PET-OMAD-S (machine-learned potential) run on tetragonal Ga₄As₃Sb (P4̄m2), same cell size and shape as In₄As₃Sb finished: shear modulus (Hill average) = 25.93 GPa, Young's modulus (Hill average) = 52.63 GPa, elastic constant C11 = 53.65 GPa, elastic constant C12 = -3.46 GPa, elastic constant C13 = 3.78 GPa, elastic constant C33 = 47.11 GPa